Simulation summary

[DFT (PBEsol)] CaPdAl2Si (Fmm2, No. 42): average volume per atom = 18.2 A^3/atom
[r2SCAN meta-GGA] Ti5NbZn6 (Immm, No. 71) (remark: doubtful): E_f = -0.24 eV atom⁻¹
[r2SCAN+SOC] WRh2 (101) surface (I41/amd, No. 141), t_film = 7.6 Å: calculated bandgap = 0.00 eV
[HSE06 hybrid DFT] Li2B2S5 (Cmcm, No. 63), Ge_B, 1 in every 8 substituted: substitutional energy = 1.86 eV
[r2SCAN meta-GGA] MnP-type IrSi (110) surface (Pnma, No. 62), t_film = 8.4 Å: mean nearest-neighbor separation = 2.355 Å, slab thickness between the outermost nuclei = 7.626 Å, minimum nearest-neighbour distance = 2.311 Å
[r2SCAN+rVV10] TiIrRhIn (I-4m2, No. 119): density of states within about 0.4 eV of the Fermi energy = 0.306 states/eV per atom
[DFT (PBEsol)] CuNb2O6 (P-1, No. 2), Fe_Cu, 1 in every 4 substituted (remark: not the ground state): substitutional energy = -1.24 eV
[DFT (PBEsol)] ordered Mg0.2Cd0.4Hg0.4S (100) surface (Imm2, No. 44), t_film = 8.2 Å: EA = 4.57 eV
[DFT (PBEsol)] SrLaCu2Sb2 (P-3m1), (11-20) surface, 8.8 Å film: surface energy γ = 1.05 J m⁻²
[mBEEF] ZrTi4VN6 (P1), neutral V-on-Ti antisite (site 2 of 4), 36-atom cell: density of states within about 0.4 eV of the Fermi energy = 0.408 states/eV per atom
[HISS] YNiSi (I41md, No. 109), neutral V_Y, 30-atom host supercell: density of states within about 0.4 eV of the Fermi energy = 0.480 states/eV per atom
[HSE06 hybrid DFT] TiVO3 (R3c, No. 161): calculated largest energy gap near the Fermi level = 1.038 eV, calculated energy gap between occupied and unoccupied states = 1.038 eV, largest on-site spin moment = 2.299 Bohr magnetons
[r2SCAN meta-GGA] Zn3Se2Te (010) surface (Cc, No. 9), t_film = 6.1 Å: calculated bandgap = 2.34 eV
[WC] Co4PdNi (11-20) surface (P-6m2, No. 187), t_film = 7.6 Å: density of states within about 0.2 eV of the Fermi energy = 1.062 states/eV per atom, spin polarisation near the Fermi level = -75.30 %, largest on-site spin moment = 1.955 Bohr magnetons
[BLYP] SrY4Rh5 (P4/mmm, No. 123) (remark: doubtful): density of states within about 0.2 eV of the Fermi energy = 0.536 states/eV per atom
[PET-MAD-S 1.6 (machine-learned potential)] Cu2CdSiS4 (I-42m, No. 121): E_f = -0.66 eV atom⁻¹
[DFT (PBEsol)] SrMg4Ag2 (001) surface (P42/mnm, No. 136), t_film = 9.1 Å: work function Φ = 3.44 eV
[r2SCAN+D3(BJ)-ATM] Y6Ge3Se2Te (C2/m, No. 12), neutral V_Ge (site 1 of 2), 36-atom host supercell: density of states within about 0.4 eV of the Fermi energy = 0.199 states/eV per atom
[DFT (PBEsol)] SmTlSe2 (R-3m, No. 166): density of states within about 0.4 eV of the Fermi energy = 1.964 states/eV per atom, spin polarisation near the Fermi level = 91.05 %, largest on-site spin moment = 5.234 Bohr magnetons
[AM05] Sc2VC2 (C2/c), (010) surface, 19.3 Å film: work function Φ = 1.83 eV
[r2SCAN meta-GGA] K2AcBiSe4 (P2/m, No. 10), neutral V_Bi, 32-atom supercell, referenced to the pure elements: formation energy E_f = 5.01 eV
[DFT (PBEsol)] ordered CaRh2In0.5Ga1.5 (C222, No. 21), La_Ca, 1 in every 6 substituted: density of states within about 0.4 eV of the Fermi energy = 0.427 states/eV per atom
[TASK] Ag3I2ClBr6 (C2/m) (remark: doubtful): electron effective mass m* = 0.38 m₀
[DFT (PBEsol)] ordered Ta0.5Nb0.5MoAs4 (Pm, No. 6): longitudinal wave speed cL in a polycrystal = 5.610 km/s, isotropic aggregate VS = 3.269 km/s, θD^el = 418.9 K